Calculations on Hf2Se3 (C2/m) with DFT (r2SCAN) yield an average partial charge on hafnium by Bader partitioning of 1.85 e and an average partial charge on selenium by Bader partitioning of -1.24 e. With DFT (r2SCAN), we obtain for Al3Ti10Sb3 (P-62m) an average partial charge on titanium by Bader partitioning of 0.92 e, an average partial charge on aluminum by Bader partitioning of -1.26 e and an average partial charge on antimony by Bader partitioning of -1.82 e. Calculations on GdYbAg2 (Fm-3m) with DFT (r2SCAN) yield an average partial charge on gadolinium by Bader partitioning of 1.39 e, an average partial charge on ytterbium by Bader partitioning of 1.29 e and an average partial charge on silver by Bader partitioning of -1.34 e. With r2SCAN+rVV10, we obtain for C19H15NO2 (P-1) an average partial charge on carbon by Bader partitioning of 0.12 e, an average partial charge on hydrogen by Bader partitioning of 0.10 e, an average partial charge on oxygen by Bader partitioning of -1.24 e and an average partial charge on nitrogen by Bader partitioning of -1.31 e. With r2SCAN+rVV10, we obtain for Pt2Te3S (C2/m) an average partial charge on platinum by Bader partitioning of -0.20 e, an average partial charge on tellurium by Bader partitioning of 0.26 e and an average partial charge on sulfur by Bader partitioning of -0.39 e. With DFT (r2SCAN), we obtain for Ag4Cu3 (I4/mmm) an average partial charge on copper by Bader partitioning of 0.04 e and an average partial charge on silver by Bader partitioning of -0.03 e. With DFT (r2SCAN), we obtain for Ga3PdSr2 (Pmm2) an average partial charge on strontium by Bader partitioning of 1.39 e, an average partial charge on palladium by Bader partitioning of -1.11 e and an average partial charge on gallium by Bader partitioning of -0.56 e. With r2SCAN+rVV10, we obtain for SrCaPtAl (R3m) an average partial charge on strontium by Bader partitioning of 1.11 e, an average partial charge on calcium by Bader partitioning of 0.94 e, an average partial charge on platinum by Bader partitioning of -3.24 e and an average partial charge on aluminum by Bader partitioning of 1.20 e. Calculations on RbNbO9S2 (Pnma) with DFT (r2SCAN) yield an average partial charge on rubidium by Bader partitioning of 0.93 e, an average partial charge on niobium by Bader partitioning of 2.84 e, an average partial charge on sulfur by Bader partitioning of 4.09 e and an average partial charge on oxygen by Bader partitioning of -1.33 e. With DFT (r2SCAN), we obtain for La3AgC (C2/m) an average partial charge on lanthanum by Bader partitioning of 1.07 e, an average partial charge on silver by Bader partitioning of -1.22 e and an average partial charge on carbon by Bader partitioning of -1.98 e. With r2SCAN+rVV10, we obtain for Cd4HgSe5 (P3m1) an average partial charge on mercury by Bader partitioning of 0.44 e, an average partial charge on cadmium by Bader partitioning of 0.82 e and an average partial charge on selenium by Bader partitioning of -0.74 e. With DFT (r2SCAN), we obtain for AgGaSn (Imm2) an average partial charge on silver by Bader partitioning of -0.23 e, an average partial charge on gallium by Bader partitioning of 0.07 e and an average partial charge on tin by Bader partitioning of 0.16 e. Calculations on InCs6As3 (P21/m) with r2SCAN+rVV10 yield an average partial charge on cesium by Bader partitioning of 0.67 e, an average partial charge on indium by Bader partitioning of 0.43 e and an average partial charge on arsenic by Bader partitioning of -1.48 e. Calculations on Y5SiSe5 (C2/m) with r2SCAN+rVV10 yield an average partial charge on yttrium by Bader partitioning of 1.83 e, an average partial charge on silicon by Bader partitioning of -2.13 e and an average partial charge on selenium by Bader partitioning of -1.40 e. Calculations on Mg4P2O (I4/mmm) with DFT (r2SCAN) yield an average partial charge on magnesium by Bader partitioning of 1.68 e, an average partial charge on phosphorus by Bader partitioning of -2.45 e and an average partial charge on oxygen by Bader partitioning of -1.82 e. With DFT (r2SCAN), we obtain for BaCa3Ge2 (Pmc21) an average partial charge on barium by Bader partitioning of 1.11 e, an average partial charge on calcium by Bader partitioning of 1.31 e and an average partial charge on germanium by Bader partitioning of -2.52 e.